Calculated properties

[r²SCAN] CFTSe [I4̄2m], neutral Cᵢ defect, 32-atom supercell (remark: doubtful): net spin magnetic moment per cell = 0.611 Bohr magnetons
[GGA-PBEsol] 2H-SiGe: mixing enthalpy (reference states: Si and Ge, both in space group P63/mmc) = 15.71 meV atom⁻¹
[DFT-LDA] GaAlN2 [Cm], neutral Ga-on-Al antisite (site 3 of 3), 48-atom cell, from the pure elements (remark: doubtful: it includes the strain energy of another functional's geometry): formation energy E_f = 1.81 eV
[DFT-LDA] ZrTi₃N₄ [C2/m], (0 1 0) surface, film 4.6 angstroms in thickness: density of states within about 0.2 eV of the Fermi energy = 0.547 states/eV per atom